RPBE gives diffusion of the interstitial Al along the Σ5 (210)[001] symmetric tilt grain boundary in rock-salt TiN (remark: not checked against measurements; a path might leave an antisite behind) a migration barrier (along [1-20]) of 3.67 eV, a migration barrier in the easiest direction minus the bulk's of -1.33 eV and a migration barrier in the easiest direction minus the bulk's, plus the segregation energy of -8.02 eV.

HSE gives arsenic-vacancy-assisted migration of arsenic-site selenium in GaAs (path: the lowest for long-range travel, charge +2) (remark: the pair may not be bound) a migration barrier of 2.31 eV.

optB86b-vdW on r2SCAN geometries predicts that cobalt diffusion via vacancies in HfC (space group Fm-3m) (occupying the C lattice site, associated with a missing C atom) (remark: not checked against measurements; a lower path may be missing; activation energies built on it missed their lab check) has a migration barrier (in all three dimensions) of 2.27 eV and a top of the highest hop in which the guest moves (above the lowest guest-vacancy pair) of 0.49 eV.

PBEsol on r2SCAN geometries predicts that Mg migration by the vacancy mechanism in Ni2Si (space group Pnma) (on Ni's site, paired with a vacancy of Ni, axes b < a < c) (remark: not checked against measurements; activation energies built on it missed their lab check) has a migration barrier (along [100]) of 1.57 eV, a upper bound on the migration barrier (within the (001) plane) of 1.69 eV, a upper bound on the migration barrier (in all three dimensions) of 1.87 eV and a top of the highest hop in which the guest moves (above the lowest guest-vacancy pair) of 1.32 eV.

optB86b-vdW on r2SCAN geometries predicts that niobium diffusion via vacancies in Mo₃Si (space group Pm-3n) (occupying the Mo lattice site, associated with a missing Mo atom) (remark: not checked against measurements; activation energies built on it missed their lab check) has a migration barrier (along [100]) of 3.17 eV, a upper bound on the migration barrier (in all three dimensions) of 3.29 eV and a top of the highest hop in which the guest moves (above the lowest guest-vacancy pair) of 0.70 eV.

GGA-PBEsol gives diffusion of the pair of substitutional Sb and a vacancy on Si sites in bulk C54 TiSi2 (remark: the same calculation in r2SCAN missed its lab check) a migration barrier of 1.01 eV.

RPBE predicts that diffusion of the interstitial H along the coincidence interface of Al3Sc(111) with Si-terminated 3C-SiC(111) (matched at 4:13 surface cells, rotated by 13.9°, SiC strained by 4.1% and 4.1%) (remark: the same calculation in r2SCAN missed its lab check; an idealized interface) has a migration barrier (along [10-1]) of 0.71 eV, a migration barrier (along [-12-1]) of 0.71 eV, a migration barrier in the easiest direction minus the bulk's of 0.57 eV and a migration barrier in the easiest direction minus the bulk's, plus the segregation energy of -0.28 eV.

HSE predicts that interstitial manganese (Mnᵢ) diffusion in baddeleyite (ZrO₂) (path: the lowest for long-range travel along one line, charge +2) (remark: a change of spin could lower the barrier; not checked against measurements) has a migration barrier of 3.05 eV.